According to LDA, MgPdO2 [#166] (remark: doubtful: it includes the strain energy of another functional's geometry) has a formation energy of -1.45 eV/atom.
At the MS2 level, a free-standing 2D crystal of AsSbSe3 shows a formation energy of -0.14 eV/atom.